## near-interface Si dangling-bond defect (two Ge neighbors, one O neighbor) in HfO2/SiO2/strained Si0.75Ge0.25(001) (lattice-matched in plane to Si), 0.4 Å into the Si0.75Ge0.25 from interface 4, the lower (001) face of Si0.75Ge0.25 against SiO2, total charge 0, reaction: Si-H + H2S → Si-SH + H2
r²SCAN+rVV10 + transition-state theory with a kT/h prefactor results
remark: one path at one site in one model; the products have a lower arrangement; not checked against measurements
log10 of the zero-point-corrected reverse rate per second (at 125 °C): 0.5
log10 of the zero-point-corrected reverse rate per second (at 400 °C): 5.8

## an extra Ni atom in amorphous TiO2, charge +2, mean over cells
r2SCAN results
remark: not checked against measurements; a learned potential made the glass; a lower path may be missing; an electronic state is unsure
barrier to migrate 10 Å from its lowest site: 2.22 eV

## ZnTe, Er_Zn
G0W0 from r²SCAN + r²SCAN+rVV10 relaxation energies results
remark: the carriers may be the host's own; spin-orbit coupling matters here, and is left out; not converged with the cell's size; not checked against measurements; 4f levels left out
transition level above valence band (+1/-1): 2.27 eV

## GeO2 in non-crystalline form, reaction Ge-O + HBr → Ge-Br + H-O of one molecule with one Ge-O bond, at a typical Ge–O–Ge linkage of 135°, breaking bond 1.75 Å, target Ge bonded to 4 O, leaving O to 2 Ge
r²SCAN+rVV10 results
remark: a learned potential made the glass; the attacked bond doesn't fully break
zero-point correction to the reaction energy (from the free gas and the empty glass): 0.15 eV

## alpha-cristobalite SiO2 (101) surface carrying 4.9 × 10¹⁴ NH2/cm², band of the C-C stretch of CH3 bonded to C (mixed with the N-C stretch of CH2 bonded to C and N; the lower in wavenumber of 2 such; 2 modes per cell) at the reacting site after the step N-H* + Hf(NEtMe)4 → N-Hf(NEtMe)3* + HNEtMe, 1.6 nm² per periodic cell
PBEsol results
remark: such values missed their lab check in r2SCAN+rVV10; one of several forms of this termination; the product may have lower forms
harmonic wavenumber (intensity-weighted mean): 869 cm-1

## adsorbate-free InP(110), reaction H2O → OH* + H* (dissociative adsorption), in-plane supercell area 1.47 nm²
transition-state theory on r²SCAN+rVV10 results
remark: this method missed its lab check on barriers
log10 of the rate of crossing the barrier in s⁻¹ (from the gas at 1 Torr, per free site, 200 °C): -2.0
log10 of the rate of crossing the barrier in s⁻¹ (from the gas at 1 Torr, per free site, 300 °C): -1.3
log10 of the rate of crossing the barrier in s⁻¹ (from the gas at 1 Torr, per free site, 400 °C): -0.7
log10 of the rate constant of crossing the barrier in s⁻¹ (from the adsorbed state, 100 °C): -5.1
log10 of the rate constant of crossing the barrier in s⁻¹ (from the adsorbed state, 200 °C): -1.4
log10 of the rate constant of crossing the barrier in s⁻¹ (from the adsorbed state, 300 °C): 1.1

## initially clean Al(100) after adsorption of 12.6 S atoms per nm², 1.27 nm² slab cell
rev-vdW-DF2//r²SCAN+rVV10 results
remark: a rebuilt layer, which a real surface needn't reach; r2SCAN+rVV10 missed its lab check on level shifts
work function: 5.26 eV
change in work function from the unmodified surface: 0.82 eV

## GaN, Li_Ga-Mn_Ga pair, charge 0, spin 1, about Cs symmetry, nucleus: Mn with 4 N at 1.71 to 1.84 Å, part of the defect and with the most spin
PBEsol on HSE06 geometries results
net spin on the atom (in its Voronoi cell): 1.754 electrons

## S at the Σ9 symmetric tilt GB in fcc Ir with boundary plane (114) and tilt axis [1-10], interstitial solute, areal density 3.19 nm⁻²
r²SCAN + Landauer transport results
remark: this method missed its lab check on pure metals' clean boundaries; a lower structure may exist; the solute changed the boundary's structure; may not be converged
specific resistance added to the clean boundary's: 0.138 fΩ m²
specific resistance: 0.688 fΩ m²
mean electron reflection probability: 58.5 %
Landauer conductance per area: 0.8504 ×10¹⁵ S/m²

## bare (10-10) surface of AlN, ordered monolayer of the carboxylic acid C12H25NO2 (R-COOH → RCOO* + H*, R = 11-aminoundecyl, H* on a surface anion), packing density 2.59 molecules/nm², 2 per supercell
rev-vdW-DF2 results
remark: this kind of calculation missed its lab check; such changes were mostly too negative
change in work function on coating (the step in the vacuum level, with no band bending): -1.41 eV

## clean (110) surface of GaAs, F atom (bonded to C; F-C 1.37 Å; one of 4 alike) of intact adsorbed hexafluorobutadiene, at a coverage of 0.74/nm²
r²SCAN on r²SCAN+rVV10 geometries results
Bader charge of F (ground state): -0.66 e
Bader charge of F (with the core hole, counting its charge): 0.04 e
adsorbate's gain of Bader electrons with the core hole (which overstates the charge transfer): 0.32
range of the initial-state F 1s shifts over the like atoms (highest less lowest): 0.07 eV

## gas-phase ligand-exchange reaction InF3 + BCl3 → InClF2 + BCl2F
ωB97X-D3(BJ) results
reaction entropy at 298 K and 1 bar: 16.1 J/(mol K)
zero-point contribution to the reaction enthalpy: 2.4 kJ/mol

## amorphous In-Zn-O with In:Zn = 2:1, O atom (bonded to 2 In and 2 Zn; to 1 In and 2 Zn without the defect; 3.51 Å from the defect) at interstitial H (charge -1; as a hydroxyl; nearest metals Zn at 2.5 Å, Zn at 2.7 Å, In at 2.7 Å, In at 3.0 Å and In at 3.0 Å)
HSE06 on r²SCAN geometries results
remark: such values missed their lab check; a learned potential made the glass; the structure isn't a minimum in HSE06; it may ionize in a larger cell; metals trap two of the electrons, and in HSE06 such forms are almost never as stable as charge +1; includes a lasting rearrangement of the glass
quadrupole coupling C_Q of ¹⁷O: 4.16 MHz

## ScAl2 (Fd-3m, #227), free-standing (110) slab, 1.16 nm thick,, 9 atomic layers, Al-terminated on both sides, T = 300 K, transport along [1-10], projected onto atomic spheres
r2SCAN results
share of the ballistic conductance (layer 1 from the top, Al): 4.2 %
share of the ballistic conductance (layer 2 from the top, Al/Sc): 22.1 %
share of the ballistic conductance (layer 3 from the top, Al): 1.8 %
share of the ballistic conductance (layer 4 from the top, Al/Sc): 21.4 %
share of the ballistic conductance (layer 5 from the top, Al): 0.9 %

## monoclinic HfO2, Ti_Hf-F_i pair, charge -1, atom: O with 3 Hf at 2.10 to 2.19 Å and 1 Ti at 2.49 Å, 2.5 Å from the defect
PBEsol ΔSCF on r²SCAN geometries results
remark: such values missed their lab check
core-level O 1s binding-energy shift (relative to the same site in the perfect crystal): -0.56 eV
core-level O 1s binding-energy shift (relative to the mean over O's sites in the perfect crystal): -0.32 eV

## amorphous phase of In-Ga-Zn-O with 1:2:1 cation stoichiometry, O atom (neighbours Ga at 1.83 Å (which has 5 O), Ga at 1.89 Å (5 O), Zn at 1.98 Å (4 O); 2.36 Å from the defect) at an O vacancy with one H 2.3 Å away (charge -1; as H on metal; the missing O was bonded to 1 In, 2 Ga and 1 Zn; the metals nearest to the vacant site are Ga at 1.6 Å, In at 1.7 Å, Ga at 2.5 Å, Zn at 2.6 Å and In at 3.7 Å)
r2SCAN results
remark: not checked against measurements; a learned potential made the glass; metals trap two of the electrons, and in HSE06 such forms are almost never as stable as charge +1; without the cell's charged background, about 0.2 eV higher per unit of positive charge; with the core hole its sign may differ
initial-state O 1s binding-energy shift (relative to its element's mean in the defect-free film): -0.49 eV
initial-state O 1s binding-energy shift (relative to the same atom without the defect): -0.71 eV